DFT results

According to r²SCAN, Bi on Ge's site next to Ga on Ge's site in diamond-cubic Ge [Fd-3m] (at the measured lattice, charge 0) (remark: such values missed their lab check; one k-point can split like atoms by about 0.3 eV) has an initial-state Ge 2p binding-energy shift from the perfect crystal (mean over 3 atoms 3.0 Å from the defect's centre) of -0.33 eV, an initial-state Ge 2p binding-energy shift from the perfect crystal (mean over 3 atoms 3.4 Å from the defect's centre) of 0.13 eV, an initial-state Ge 2p binding-energy shift from the perfect crystal (mean over 5 atoms 4.1 Å from the defect's centre) of -0.02 eV and an initial-state Ge 2p binding-energy shift from the perfect crystal (mean over 3 atoms 4.9 Å from the defect's centre) of -0.09 eV.